DFT results

DFT-r2SCAN gives an In atom (bonded to 5 O; 2.63 Å from the defect) at interstitial H (charge -1; as H on metal; nearest metals Ga at 1.6 Å, Ga at 2.0 Å, In at 2.6 Å, Zn at 3.5 Å and Zn at 3.5 Å) in amorphous InGaZnO4 quenched at 270 K/ps (remark: not checked against measurements; a learned potential made the glass; usually not the lowest form at this charge; without the cell's charged background, about 0.2 eV higher per unit of positive charge; with the core hole its sign may differ) an initial-state In 1s core-level binding energy shift relative to the In average in the defect-free film of -0.21 eV and an In 1s binding energy shift without final-state effects, relative to the same atom in the absence of the defect of 0.04 eV.